{"formula": "La10S19", "sg": "P42/n", "case": "(101) surface, ending in S (out of LaS) over half a plane of S, La (out of LaS) and LaS, from the bulk band edges", "xc": "r²SCAN", "conduction band minimum below the vacuum level [eV]": 3.94}
{"formula": "Ag2AsOF5", "sg": "Imm2", "case": "(110) surface, ending in F over Ag, from the bulk band edges", "xc": "HSE", "conduction band minimum below the vacuum level [eV]": 4.57}
{"formula": "NaNbN2", "sg": "#166", "case": "(0001) slab, terminated by half a plane of Na over N, from the bulk band edges", "xc": "HSE", "remark": "The ionisation energy lies outside the usual range, so it may be wrong", "conduction band minimum below the vacuum level [eV]": -0.49}
{"formula": "MgZn2BeO4", "sg": "#121", "case": "(101) slab, terminated by half a plane of Be over O, from the bulk band edges", "xc": "HSE", "conduction band minimum below the vacuum level [eV]": 3.33}
{"formula": "2-manganese tetraphosphide", "sg": "#2", "case": "(100) slab, terminated by P over P and P, from the bulk band edges", "xc": "r²SCAN", "conduction band minimum below the vacuum level [eV]": 4.69}
{"formula": "rhombohedral barium metatitanate", "case": "(11-20) slab, terminated by half a plane of O over BaTiO, from the bulk band edges", "xc": "HSE", "conduction band minimum below the vacuum level [eV]": 2.98, "measured": "BaTiO3 (phase not stated): electron affinity = 3.82 eV (conduction band minimum relative to vacuum)"}
{"formula": "Ba2Cu2HfSe5", "sg": "#12", "case": "(31-1) slab, terminated by Cu over Ba, from the bulk band edges", "xc": "HSE", "conduction band minimum below the vacuum level [eV]": 3.43}
{"formula": "SrCa3Sn2", "sg": "Pmc21", "case": "(011) surface, ending in Ca over Sn and Ca, from the bulk band edges", "xc": "r²SCAN", "conduction band minimum below the vacuum level [eV]": 2.43}
{"formula": "Na2MgCl4", "sg": "#55", "case": "(111) slab, terminated by 2 Cl over Na, from the bulk band edges", "xc": "r²SCAN", "conduction band minimum below the vacuum level [eV]": 1.69}
{"formula": "BaNdInO4", "sg": "#14", "case": "(001) slab, terminated by O over In, from the bulk band edges", "xc": "r²SCAN", "remark": "4f levels left out", "conduction band minimum below the vacuum level [eV]": 2.02}
{"formula": "Ag2HgSnSe2S2", "sg": "#5", "case": "(001) slab, terminated by half a plane of Hg over Se, from the bulk band edges", "xc": "HSE", "conduction band minimum below the vacuum level [eV]": 5.09}
{"formula": "Gd4GeO8", "sg": "#62", "case": "(110) slab, terminated by Gd over O, O, O, 2 O, Gd, GdO, Ge, GdO, O, O, GdO, Ge, GdO, Gd, 2 O, O, O, O, Gd, Gd, O, O, O, 2 O and Gd, from the bulk band edges", "xc": "HSE", "conduction band minimum below the vacuum level [eV]": 0.16}
{"formula": "Ag3BiTe3", "sg": "R-3", "case": "(10-11) surface, ending in Te over Ag, from the bulk band edges", "xc": "HSE", "conduction band minimum below the vacuum level [eV]": 4.03}
{"formula": "CoSn2O5", "sg": "#63", "case": "(100) slab, terminated by CoSn2O5 over CoSn2O5, from the bulk band edges", "xc": "r2SCAN+U", "conduction band minimum below the vacuum level [eV]": 4.34}
{"formula": "C8H16FeN4Na2O4S2", "sg": "P21/c", "case": "(001) surface, ending in 2 H (out of CH2) over C (out of CH2), H, H, HN, H, H, CO, C, S, HO, N, C, Na2Fe, C, N, HO, S, C, CO, H, H, HN, H, H, CH2, CH2 and H, from the bulk band edges", "xc": "HSE", "conduction band minimum below the vacuum level [eV]": 0.65}
{"formula": "2H-silver indium oxide", "case": "(10-10) slab, terminated by AgO2 over 2 In, from the bulk band edges", "xc": "r²SCAN", "conduction band minimum below the vacuum level [eV]": 5.13}